Calculated properties

Q: What does r2SCAN give for V(N)^× (site 2 of 4) in In3Sc5N8 (space group Fmm2) (32-atom supercell)?
A: The calculated maximum gap around the Fermi energy is 1.388 eV and the calculated electronic gap between occupied and empty levels is 0.000 eV.

Task: estimate the HSE06 result for V(Ga)^× in GaLaSe2 (space group Pmn21) (32-atom supercell).
Answer: calculated maximum gap around the Fermi energy 1.925 eV and calculated electronic gap between occupied and empty levels 0.000 eV

Task: estimate the PBEsol result for Sb(P)^× in Al4PSb3 (space group R3m) (32-atom supercell).
Answer: calculated maximum gap around the Fermi energy 0.301 eV and calculated electronic gap between occupied and empty levels 0.301 eV

Task: estimate the DD-r2SCANH result for S(O) (5-fold site) in PdCaO3 (space group Cmcm) (1 of 30 replaced).
Answer: calculated maximum gap around the Fermi energy 2.183 eV and calculated electronic gap between occupied and empty levels 2.183 eV

Task: estimate the HSE06 result for As(Te) (6-fold site) in AgTeO3 (space group P21/m) (1 of 8 replaced).
Answer: calculated maximum gap around the Fermi energy 2.212 eV, calculated electronic gap between occupied and empty levels 0.000 eV, M_tot per cell 1 μ_B and maximum local spin moment 0.206 μ_B

Task: estimate the LC-ωPBE result for CoGeTe (space group Pbca) (remark: doubtful).
Answer: calculated maximum gap around the Fermi energy 4.967 eV and calculated electronic gap between occupied and empty levels 4.967 eV
Measurements on it find a band gap of 0.6 eV (orthorhombic, approximate).

Q: What does AM05 give for Ag(K)^× in CoAgK2H6 (space group P-3m1) (30-atom supercell)?
A: The calculated maximum gap around the Fermi energy is 1.489 eV and the calculated electronic gap between occupied and empty levels is 1.489 eV.

Task: estimate the optPBE-vdW result for Ca(Cd) in CdGeP2 chalcopyrite (1 of 8 replaced).
Answer: calculated maximum gap around the Fermi energy 0.580 eV and calculated electronic gap between occupied and empty levels 0.580 eV
As measured, undoped CdGeP2 (chalcopyrite, I-42d) has a band gap of 1.72 eV (298 K, direct).

Q: What does DD-r2SCANH give for Sn(Si) in ilmenite-type ZnSiO3 (dopant: Sn, 7.14%)?
A: The calculated maximum gap around the Fermi energy is 7.092 eV and the calculated electronic gap between occupied and empty levels is 7.092 eV.

Q: What does HSE06 give for Ge(Ga) (next to 4 P) in Al4Ga3P6As (space group R3m) (1 of 9 replaced)?
A: The calculated maximum gap around the Fermi energy is 1.409 eV and the calculated electronic gap between occupied and empty levels is 0.000 eV.

Q: What does HSE06 give for a neutral Mg interstitial in Mg2Cd3S4Te (space group R3m) (40-atom cell)?
A: The calculated maximum gap around the Fermi energy is 1.776 eV and the calculated electronic gap between occupied and empty levels is 0.000 eV.

Q: What does r2SCAN give for Co(Be) in BeTe (space group F-43m) (1 of 16 replaced)?
A: The calculated maximum gap around the Fermi energy is 1.077 eV and the calculated electronic gap between occupied and empty levels is 1.077 eV.
When undoped BeTe (zinc blende, F-43m) is measured, the band gap is 2.8 eV (300 K, indirect, optical reflection).

Q: What does RS-DDH give for Mo2SSe3 (space group Pmm2)?
A: The calculated maximum gap around the Fermi energy is 1.172 eV and the calculated electronic gap between occupied and empty levels is 1.172 eV.

Q: What does PBEsol give for Ga(Pt) in PtLi2H6 (space group Fm-3m) (1 of 8 replaced)?
A: The calculated maximum gap around the Fermi energy is 0.816 eV and the calculated electronic gap between occupied and empty levels is 0.000 eV.

Task: estimate the LDA result for NaAgIn2Te4 (space group I-4).
Answer: calculated maximum gap around the Fermi energy 0.460 eV and calculated electronic gap between occupied and empty levels 0.460 eV

Q: What does HSE06 give for MnUO4 (space group Imma) (remark: doubtful)?
A: The calculated maximum gap around the Fermi energy is 1.078 eV.